{"formula": "Heusler ZrCo2Sn", "xc": "DFT-PBEsol", "formation energy per atom [eV per atom]": -0.44}
{"formula": "Mg4CdZnO6", "sg": "P-3m1", "xc": "DFT-PBEsol", "formation energy per atom [eV per atom]": -2.27}
{"formula": "ordered Ta0.5Nb0.5Sb", "sg": "P1, #1", "case": "ordered, space group P1, 69% unlike pairs", "xc": "DFT-PBEsol", "formation energy per atom [eV per atom]": -0.11}
{"formula": "As2 Te3 Y4", "sg": "P-6m2, #187", "xc": "DFT-PBE", "formation energy per atom [eV per atom]": -1.06}
{"formula": "Cs2 F6 Sn1", "sg": "Fm-3m, #225", "xc": "DFT (LDA)", "formation energy per atom [eV per atom]": -2.96}
{"formula": "LiTlSnSb2", "sg": "P-4m2", "xc": "SCAN", "remark": "doubtful: it includes the strain energy of another functional's geometry", "formation energy per atom [eV per atom]": -0.05}
{"formula": "AuAlPCl", "sg": "R3m", "xc": "DFT-PBE", "remark": "doubtful: it includes the strain energy of another functional's geometry", "formation energy per atom [eV per atom]": -0.29}
{"formula": "La1 Na1 O6 Sn2", "sg": "Amm2, #38", "xc": "DFT (r2SCAN)", "remark": "doubtful: it includes the strain energy of another functional's geometry", "formation energy per atom [eV per atom]": -2.36}
{"formula": "RuCo2NiSi4", "sg": "R-3m", "xc": "BLYP", "remark": "doubtful: it includes the strain energy of another functional's geometry", "formation energy per atom [eV per atom]": -0.06}
{"formula": "RbInMn2F10", "sg": "Pmma", "xc": "PBE+U", "formation energy per atom [eV per atom]": -2.75}
{"formula": "Co1 Ge2 Ni1 Pd2", "sg": "P-6m2, #187", "xc": "DFT-PBE", "remark": "doubtful: it includes the strain energy of another functional's geometry", "formation energy per atom [eV per atom]": -0.26}
{"formula": "In3GaSe4", "sg": "I-42m", "xc": "DFT (r2SCAN)", "remark": "doubtful: it includes the strain energy of another functional's geometry", "formation energy per atom [eV per atom]": -0.56}
{"formula": "Hf1 S4 Sn1", "sg": "Imma, #74", "xc": "PET-OMAD-S (machine-learned potential)", "formation energy per atom [eV per atom]": -0.97}
{"formula": "S10 Ta3 V1", "sg": "Pm, #6", "xc": "DFT (LDA)", "remark": "doubtful: it includes the strain energy of another functional's geometry", "formation energy per atom [eV per atom]": -0.71}
{"formula": "Ag8 K1 Lu1 Sb4", "sg": "C2/m, #12", "xc": "DFT-PBE", "formation energy per atom [eV per atom]": -0.16}
{"formula": "Nb1 Si4 W1", "sg": "I41/amd, #141", "xc": "DFT-PBE", "remark": "doubtful: it includes the strain energy of another functional's geometry", "formation energy per atom [eV per atom]": -0.41}